Simulation summary

* trigonal As1 Li1 Sn1 in P3m1, trigonal: rev-vdW-DF2 (remark: without LO-TO splitting) highest optical phonon frequency at Γ 233 cm^-1
* Cu2GeS2Se in Imm2: PET-MAD-S 1.6 (machine-learned potential) (remark: without LO-TO splitting) highest optical phonon frequency at Γ 361 cm^-1
* monoclinic Co2 Mn1 Ta2 V1 in C2/m, monoclinic: GGA-PBEsol (remark: without LO-TO splitting) highest optical phonon frequency at Γ 348 cm^-1
* orthorhombic Au1 Ta1 in Cmme, orthorhombic, under an applied pressure of 10 GPa: GGA-PBEsol (remark: without LO-TO splitting) highest optical phonon frequency at Γ 202 cm^-1
* tetragonal Cu2 Ga1 S4 Sc1 in I-42m, tetragonal: r²SCAN (remark: without LO-TO splitting) highest optical phonon frequency at Γ 373 cm^-1
* Sc2InAlN4 in P2/m: SG4 (remark: without LO-TO splitting) highest optical phonon frequency at Γ 676 cm^-1
* Heusler Fe₂MnGa: GGA-PBEsol (remark: not the ground state; without LO-TO splitting) highest optical phonon frequency at Γ 288 cm^-1
* rhombohedral Ga1 In1 N2 in R3m, rhombohedral: PET-OMat-S (machine-learned potential) (remark: without LO-TO splitting) highest optical phonon frequency at Γ 650 cm^-1
* WMoO6 in R3m, +2% uniaxial strain along [0001], other dimensions held: HSE (remark: without LO-TO splitting) highest optical phonon frequency at Γ 1077 cm^-1
* tetragonal Al1 Ga1 Pb1 Se4 in P4/nbm, tetragonal, cell parameters taken from PbGaAlS₄: r²SCAN (remark: without LO-TO splitting) highest optical phonon frequency at Γ 417 cm^-1
* orthorhombic Mo1 Ti3 in Immm, orthorhombic: GGA-PBEsol (remark: without LO-TO splitting) highest optical phonon frequency at Γ 242 cm^-1
* ZrAlN2 in I41/amd: PET-OMat-S (machine-learned potential) (remark: without LO-TO splitting) highest optical phonon frequency at Γ 643 cm^-1
* InTi2C in R3m: GGA-PBEsol (remark: without LO-TO splitting) highest optical phonon frequency at Γ 652 cm^-1
* orthorhombic Se4 Sr5 Te1 in Immm, orthorhombic, +3.6% strain along the [001] axis, no transverse cell relaxation: GGA-PBEsol (remark: without LO-TO splitting) highest optical phonon frequency at Γ 171 cm^-1
* tetragonal Cu1 Mg2 Zr3 in P4/mmm, tetragonal: MACE-MPA-0 (machine-learned potential) (remark: without LO-TO splitting) highest optical phonon frequency at Γ 223 cm^-1
* orthorhombic Ca2 P1 Sb2 in Immm, orthorhombic: GGA-PBEsol (remark: without LO-TO splitting) highest optical phonon frequency at Γ 258 cm^-1